Simulation summary

Formula; Space group; Case; Functional; Remark; Result
cubic SrTiO3; Pm-3m; Zr on Sr's site; HSE06; -; "d_NN(Zr–O) at q = +2 2.03 angstrom; off-center displacement of Zr (charge state +2) 0.75 angstrom"
bare Mo(110) slab; -; "MoCl5 adsorbed on a full inhibitor layer of pyrrole (bound by pyrrole → C4H4N* + ½ H2; 4.6 per nm²), less one molecule per cell,, lateral cell area: 1.54 nm²"; r2SCAN+rVV10; "not checked against measurements; the inhibitors move aside, over an unknown barrier"; adsorption energy of the intact molecule, negative when bound -3.67 eV
gaseous ZnHCl⁺; -; doublet, cation of: chlorohydridozinc; ωB97X-D3(BJ); -; "harm. freq. (mode 1/4, ascending) 253 cm^-1; harm. freq. (mode 2/4, ascending) 284 cm^-1; harm. freq. (mode 3/4, ascending) 318 cm^-1; harm. freq. (mode 4/4, ascending) 2056 cm^-1"
a shorted capacitor of wurtzite Al0.67Sc0.33N (0001) between Al(111) electrodes; -; 8 cation planes thick, ordered alloy with zigzag chains of the rarer cation, fcc Al strained to fit the film, abrupt single-domain model, with 1/3 H added for each outermost cation at its top interface, polarized away from the top interface, at the interface that the polarization points away from; r2SCAN+rVV10; "not checked against measurements; an electrode reconstructed"; "N_contacts/A for H(film)–Al(electrode) 10.9 per nm²; shortest distance from a film hydrogen atom to an electrode aluminum atom 1.76 angstrom; ⟨d⟩ of H(film)–Al(electrode) contacts 1.79 angstrom; N_contacts/A for N(film)–Al(electrode) 10.9 per nm²; shortest distance from a film nitrogen atom to an electrode aluminum atom 1.91 angstrom; ⟨d⟩ of N(film)–Al(electrode) contacts 1.92 angstrom"
Si-terminated IrSi(011) with one Si atom in the surface plane replaced by Ru; -; c > a > b cell setting; r2SCAN+rVV10 on rescaled rev-vdW-DF2 geometries; the same calculation in rev-vdW-DF2 missed its lab check on pure metals; ΔE_sub (Ru from Ru(s), Si to Si(s)) 3.01 eV
free pair of neutral neon and phosphorus atoms; -; state: lowest found, energy reference: free atoms; scalar-relativistic r2SCAN; not checked against measurements; "interatomic potential at 0.8 Å 87.01 eV; interatomic potential at 0.9 Å 51.91 eV; interatomic potential at 1 Å 32.01 eV; interatomic potential at 1.1 Å 20.46 eV; interatomic potential at 1.2 Å 13.60 eV; interatomic potential at 1.3 Å 9.416 eV"
otherwise H-terminated Si(111); -; gain peak (mostly the Si-H stretch of SiH bonded to three Si) in the infrared difference spectrum (after less before, reacting groups only, field normal to the surface, 20 cm-1 line width) of the step GeH4(g) → GeH3* + H* (at two neighbouring top atoms (bare Si and bare Si)), lateral cell size 1.2 nm²; r2SCAN+rVV10; the product may have lower forms; harmonic vibrational frequency 2149 cm^-1
gas-phase oxidative addition of CH3OH to Ir(acac) to form IrH(CH3O)(acac); -; acac: acetylacetonate; PW6B95-D3(BJ)//ωB97X-D3(BJ); the same calculation in ωB97M-V missed its lab check on activation energies; enthalpy of activation at 298 K (singlet pathway, from separated reactants) -64.1 kJ/mol
dissociation of Al(N(CH3)2)I* into AlI* and N(CH3)2* on Al/Sc-terminated Al3Sc(111); -; -; rev-vdW-DF2; this method puts whole depositions too far uphill; reaction energy E_rxn, non-interacting separate adsorbates 0.38 eV
non-crystalline InGaZnO4 formed by cooling at 270 kelvin per picosecond; -; "In atom (neighbours O at 2.10, 2.12, 2.14 and 2.14 Å; nearest metal In at 3.13 Å; 2.18 Å from the defect) with the most spin in its sphere at an O vacancy (charge +1; the missing O was bonded to 2 In, 1 Ga and 1 Zn; nearest metals Ga at 1.9 Å, Zn at 2.0 Å, In at 2.2 Å, In at 2.3 Å and Ga at 3.7 Å)"; LAK on r2SCAN geometries; "not checked against measurements; a learned potential made the glass; it may ionize in a larger cell; the isotropic part lacks core polarization; this form is never the stable one in HSE06"; "isotropic part of the ¹¹⁵In hyperfine tensor 1373 MHz; ¹¹⁵In HFCC (smallest-magnitude principal component) 1345 MHz; ¹¹⁵In HFCC (intermediate-magnitude principal component) 1348 MHz; strongest principal hyperfine coupling to the indium-115 nucleus 1426 MHz"
Rh(hfac)(CO)2 adsorbed on Rh(111); -; hfac: hexafluoroacetylacetonate; detailed balance with unit sticking on r2SCAN+rVV10//rev-vdW-DF2; "the same calculation in rev-vdW-DF2 missed its lab check on binding energies; the slab's lower magnetic state isn't used"; "log10 k_des(200 °C) in s⁻¹ -25.9; log10 k_des(300 °C) in s⁻¹ -17.9; log10 k_des(400 °C) in s⁻¹ -12.4"
(101) surface of α-cristobalite SiO2 with a single-silanol density of 4.9 nm⁻²; -; "Hf atom (in C4H14HfN3; bonded to 3 N, and to 2 O of the surface) of the adsorbed product of the step O-Hf(C5H5)(NMe2)2* + NH3 → O-Hf(NH2)(NMe2)2* + CpH (earlier: HfCp(NMe2)3 binds at O-H and loses NMe2 as HNMe2), 0.61 nm⁻² coverage"; r2SCAN ΔSCF on r2SCAN+rVV10 geometries; "not checked against measurements; the product may have lower forms; less sure for a transition metal in a compound"; "Hf 4f7/2 core-electron binding energy shift (ΔCEBE) from Hf attached to 3 N and 5 C in gaseous (C5H5)Hf[N(CH3)2]3 0.64 eV; initial-state part of the Hf 4f7/2 shift (relative to Hf bonded to 3 N and 5 C in gaseous HfCp(NMe2)3) 0.82 eV; final-state (screening) part of the Hf 4f7/2 shift (relative to Hf bonded to 3 N and 5 C in gaseous HfCp(NMe2)3) -0.18 eV"
PtCl dissociation step (PtCl* → Pt* + Cl*) on PtSi(011) with Si termination in the b < a < c setting; -; -; rev-vdW-DF2; this method puts whole depositions too far uphill; reaction energy E_rxn, non-interacting separate adsorbates -0.35 eV
gaseous AlEtCl2; -; name: dichloro(ethyl)aluminium; r2SCAN-D4//ωB97X-D3(BJ); this method's mean absolute error is over its lab check's limit; first vertical ionization energy 10.07 eV
V_O + H near the interface of a-HfO2 on a-SiO2; -; at a depth of 1.2 Å in amorphous HfO2 from interface 1; HSE06; "one site in one model; the passivant doesn't stay bonded at the defect; includes a wider rearrangement of the stack; this method missed its lab check"; E_t − E_v (+3/+1), a-HfO2 3.08 eV
HfCl4 adsorbed on TiN(111), with a full layer of F in the places of the next N; -; coverage 1.08 per nm², intact; r2SCAN+rVV10; "an idealized termination; at best metastable, as a reacted form is lower in r2SCAN+rVV10"; "total Bader charge summed over the adsorbate atoms, net of nuclear charge 0.03 e; adsorption-induced work function change 0.10 eV"
the gas-phase abstraction SiH4 + O → SiH3 + OH; -; -; transition-state theory with Eckart tunneling on CCSD(T)//ωB97X-D3(BJ); "this method's rates of abstraction were about tenfold off measurements; a structure keeps a stray imaginary mode"; "log10 of the bimolecular rate constant in cm³/(molecule·s) at 100 °C (high-pressure limit) -13.5; log10 of the bimolecular rate constant in cm³/(molecule·s) at 200 °C (high-pressure limit) -12.8; log10 of the bimolecular rate constant in cm³/(molecule·s) at 300 °C (high-pressure limit) -12.3; log10 of the bimolecular rate constant in cm³/(molecule·s) at 400 °C (high-pressure limit) -12.0"
gaseous CoMe(CO)2; -; name: dicarbonyl(methyl)cobalt; ωB97M-V//ωB97X-D3(BJ); "a ground state's spin is unsure; spin-contaminated"; cation energy change on optimisation from the neutral molecule's geometry -0.70 eV
copper; Fm-3m, no. 225; unsupported (111) film with a thickness of 1.24 nm, made, 6 atomic planes, ordered array of 9 H adatoms per nm² on the upper surface, at 300 K, current flow in the [10-1] direction, resolved by projecting onto atom-centered spheres; r2SCAN; -; "ballistic conductance projected onto the H adsorbate, normalized to the total 0.9 %; relative contribution of atomic layer 1 from the top to the ballistic conductance 15.4 %; relative contribution of atomic layer 2 from the top to the ballistic conductance 16.0 %; relative contribution of atomic layer 3 from the top to the ballistic conductance 17.0 %; relative contribution of atomic layer 4 from the top to the ballistic conductance 17.3 %; relative contribution of atomic layer 5 from the top to the ballistic conductance 16.3 %"
Al on Ti's site in a stack of amorphous HfO2 between TiN(001) electrodes; -; in the interfacial atomic layer of the electrode at interface 1, 5 N and 1 O nearest neighbours, areal density 8.6×10¹³ cm⁻²; r2SCAN; one site in one model; "nearest-neighbor distance of the Al atom, to O 1.86 angstrom; atoms-in-molecules (AIM) net charge on the aluminum atom 2.55 e"
cubic indium sesquioxide; -; C on the O site next to the O vacancy (C_O–V_O), charge +1, spin 1/2, about C1 symmetry, nucleus: In with 5 O at 2.12 to 2.23 Å and 1 C at 2.45 Å, 2.45 Å from the atom with the most spin; PBEsol on HSE06 geometries; "this charge is never the stable one; the isotropic part lacks core polarization"; "A_iso(¹¹⁵In) 364 MHz; ¹¹⁵In anisotropic HF coupling A_aniso (A∥ = A_iso + 2A_aniso) 31.0 MHz"
the gas-phase dissociation SiF3(NMe2)⁺ → SiF2(NMe2)⁺ + F; -; -; ωB97M-V//ωB97X-D3(BJ); not checked against measurements; dissociation energy (T = 0 K) 5.06 eV
iridium; Fm-3m, no. 225; interstitial H paired with Al substituting for Ir, 1.83 Å pair in a 108-site cell, 3 host atoms common to both first shells, H–Ir coordination number 3; RPBE on rescaled r2SCAN geometries; not checked against measurements; E_bind (> 0 attractive, < 0 repulsive) -0.084 eV
amorphous In-Ga oxide (In:Ga = 3:1); -; 108 O atoms, defect-free, quenched sample 1; LAK on r2SCAN geometries; "such values missed their lab check; a learned potential made the glass"; "mean absolute C_Q(¹⁷O) (all sites) 3.18 MHz; site-averaged magnitude of the ¹⁷O NMR quadrupolar coupling C_Q (49 sites with 3 metal atoms in the first coordination shell) 4.35 MHz; site-averaged magnitude of the ¹⁷O NMR quadrupolar coupling C_Q (59 sites with 4 metal atoms in the first coordination shell) 2.21 MHz"
C in place of N at the 180° domain wall on (21-30) in wurtzite AlN; -; an IDB* with a kink every 2½ cells, whose step moves those kinks, charge -1, one defect per 82 Å² of wall; r2SCAN on r2SCAN+rVV10 geometries; not checked against measurements; clean-wall barrier for an equal wall area 1.027 eV
hydroxylated monoclinic HfO2(-111), with 2.3 terminal OH and 2.3 bridging OH per nm²; -; "band of the Hf-O stretch of OH bonded to two Hf (mixed with the skeletal bend at Hf bonded to three Cl and three O; one mode per cell) at the reacting site before the step O-HfCl3* + H2O → O-HfCl2(OH)* + HCl (earlier: HfCl4 binds at O-H and loses Cl as HCl), 1.3 nm² cell"; r2SCAN+rVV10; "not checked against measurements; less sure, as it couples to atoms that were held"; infrared intensity per cell for polarization perpendicular to the surface 4.2 km/mol
amorphous Ta2O5 with 4.7 OH per nm²; -; "reaction O-H* + HfCl4 → O-HfCl3* + HCl at a full inhibitor layer of trimethoxy(propyl)silane (bound by Si(nPr)(OMe)3 + H* → SiC5H13O2* + CH4O; 1.6 per nm²), 1.27 nm² cell"; rev-vdW-DF2//r2SCAN+rVV10; "not checked against measurements; one patch of a glass that a learned potential made; the slab has a lower form"; "TS energy relative to separated reactants -0.57 eV; activation energy E_a referenced to the adsorbed state 0.69 eV; shift of the transition-state energy by the inhibitor, inhibited less uninhibited surface, each at its best site 0.57 eV; reaction energy with the products still adsorbed, referenced to the separated reactants -0.94 eV; reaction energy from the separated reactants to the separated products -0.63 eV"
ordered PbZr0.5Ti0.5O3; R3m, no. 160; Al on the Zr site (Al_Zr), Δμ_i = 0 for all elements, relative to the elemental phases; r2SCAN with HSE06 band edges; not checked against measurements; "formation energy with the Fermi level at midgap 2.35 eV; stable charge state q at midgap E_F -1 e"
D019 WIr3; -; relaxed using the r2SCAN functional; HSE06 + Boltzmann transport with a constant mean free path; not checked against measurements; "transverse orbital magnetoresistance Δρ/ρ at Bλ = 100 T nm (averaged over three axes) 0.93 %; transverse orbital magnetoresistance Δρ/ρ at Bλ = 1000 T nm (averaged over three axes) 27 %; longitudinal orbital MR (three-axis average, field × mean free path = 100 T nm) 0.27 %; longitudinal orbital MR (three-axis average, field × mean free path = 1000 T nm) 6.3 %"
the reaction SiClOCH(CH2N(CH3)2)(CH3)* → SiOCH(CH2N(CH3)2)(CH3)* + Cl* on Ni/Si-terminated NiSi(010) (axes b < a < c); -; -; harmonic transition-state theory on rev-vdW-DF2; "this method missed its lab check on barriers; the surface itself rearranges"; "log10(k_1/s⁻¹), forward step, T = 200 °C 8.6; log10(k_1/s⁻¹), forward step, T = 300 °C 9.3; log10(k_1/s⁻¹), forward step, T = 400 °C 9.8; lg(k_rev/s⁻¹) at 300 °C, site-normalised, unit coverages 7.4"
fluorinated rutile TiO2(110), with 5.2 terminal F and 5.2 bridging F per nm²; -; etch step *TiF + *O + HF(g) + HF(g) → *TiF-F + *O-H + HF(g) (HF splitting its H-F bond over TiF and O, with a second HF as the proton's relay), 1.15 nm² cell; r2SCAN+rVV10; "sensitive to the slab's thickness; the surface is metastable, as it has a lower form"; "length of the newly formed Ti-F bond in the product 1.79 angstrom; length of the newly formed O-H bond in the product 0.98 angstrom"
Ni adatom on free-standing 1L 1H-MoTe2 with one V_Mo point defect; -; -; rev-vdW-DF2 on r2SCAN+rVV10 geometries; "not checked against measurements; assumes that the spin changes freely"; barrier to cross the sheet from its most stable binding site 0.16 eV